| Compound | Symmetry | Theory | Remark | Energy of formation [eV/atom] | experiment |
|---|---|---|---|---|---|
| GeSb2Te4 | R3m | rVV10 | - | -0.11 | GeSb2Te4 (layered tetradymite-like, R-3m): formation enthalpy -79.14 kJ/mol (298 K, silver-saturated, extrapolated from 455-505 K, EMF of galvanic cells) |
| intermetallic Fe₆PtCu | P4/mmm | PBEsol | - | 0.06 | - |
| MnWF₆ (manganese tungsten fluoride) | R3̄ | PW91 | - | -2.37 | - |
| Ba₂SrSnH₈ (barium strontium tin hydride) | P4mm | PBE+D3 | doubtful: it includes the strain energy of another functional's geometry | -0.33 | - |
| BaNCTeCl | P2₁/m | PBEsol | doubtful: it includes the strain energy of another functional's geometry | -0.88 | - |
| Cr₃Mn₃Zn₂C₂ (chromium manganese zinc carbide) | P4mm | MACE-MPA-0 (machine-learned potential) | - | -0.01 | - |
| zinc-blende SiGe | F4̄3m | r2SCAN | - | 0.01 | - |
| PtP₂ (platinum phosphide) | P3̄m1 | r2SCAN+D3(BJ) | - | -0.23 | - |
| ilmenite NaSbO₃ | R3̄ | PBEsol | doubtful: it includes the strain energy of another functional's geometry | -1.72 | - |
| BiNbO4 | Cmmm | PBE | - | -2.01 | - |
| PtNbSe₂Te₂ | Pm | PBE+D3(BJ) | - | -0.41 | - |
| Sc₅YN₆ (scandium yttrium nitride) | C2/m | PBEsol | - | -2.00 | - |
| intermetallic Ir₂Al₉ | P2₁/c | AM05 | doubtful: it includes the strain energy of another functional's geometry | -0.48 | - |
| TaSTe | P-6m2 | r2SCAN+rVV10 | doubtful: it includes the strain energy of another functional's geometry | -0.74 | - |
| Cd5Se2Te3 | Cm | r2SCAN+D4 | doubtful: it includes the strain energy of another functional's geometry | -0.61 | - |
| HgCoAlO₄ (mercury cobalt aluminum oxide) | Imma | PBE+U | - | -1.81 | - |
| WSiC2 | I-42d | PBE | doubtful: it includes the strain energy of another functional's geometry | 0.44 | - |
| ZnGeN₂ | Ima2 | PET-OMAD-S (machine-learned potential) | - | 0.11 | - |
| GeTiO₄ | F4̄3m | PBEsol | - | -2.29 | - |
| SiGe₇ | Pmm2 | PBE | - | 0.02 | - |
| HfVPtSe6 | P3m1 | PBE+D3(BJ) | - | -0.75 | - |
| Sc₂VCo₂Si₃ (scandium vanadium cobalt silicide) | Cmcm | PBE | - | -0.70 | - |
| Sr₂HfPbO₆ (strontium hafnium lead oxide) | P4/mmm | PBE | - | -2.49 | - |
| Ti3Mo3Al2C4 | P-3m1 | PBE | - | -0.56 | - |